First-principles data

| Compound | Symmetry | System | Functional | Remark | Net moment [μB/atom] |
|---|---|---|---|---|---|
| ordered MnBr₀.₅I₂.₅ | Amm2, No. 38 | - | rev-vdW-DF2 | - | 1.00 |
| Mn3Fe4 | I4mm | (100) surface, 3.7 Å film | GGA-PBEsol | doubtful | 2.07 |
| EuPd3 | - | (111) film, about 7 Å thick | HSE06 hybrid DFT | - | 1.72 |
| YbFe₂Ge₂(100) surface | I4/mmm, No. 139 | 3.9 Å thick | HISS | doubtful: the result may owe much to the strain of another method's geometry | 0.82 |
| NdScO₄ | Cm, No. 8 | - | HSE06 hybrid DFT | - | 0.50 |
| RbKNaCuF₆ | F4̄3m, No. 216 | - | DD-RSH-CAM | - | 0.20 |
| MgEr₂ | I4/mmm, No. 139 | - | LDA+U | - | 1.51 |
| La₂RuAlO₆ | R3̄, No. 148 | - | GGA-PBEsol | - | 0.10 |
| K2VCl3F | Immm | - | HSE12s | not the ground state | 0.43 |
| clinopyroxene manganese metagermanate(001) surface | - | 7.7 Å thick | DFT-LDA | not the ground state | 1.00 |
| Sc₄FeCo₃(100) surface | I4/mmm, No. 139 | 8.7 Å thick | HSE06 hybrid DFT | doubtful | 0.40 |
| Zr₂TiVTe₈ | C2/m, No. 12 | - | v2-sregTM | - | 0.12 |
| dimolybdenum carbide | - | (112̄0) slab, about 10 Å thick, with chromium in place of the outermost molybdenum | HSE06 hybrid DFT | doubtful: the result may owe much to the strain of another method's geometry | 0.61 |
| CuTa2O6 | Imm2 | (100) surface, 5.7 Å film | HSEsol | - | 0.11 |
| CrFe5Al4 | P4/mmm | (110) surface, 8.0 Å film | r2SCAN meta-GGA | doubtful | 1.20 |
| TiVO₄(110) surface | I4₁md, No. 109 | 11.4 Å thick | r2SCAN meta-GGA | - | 0.17 |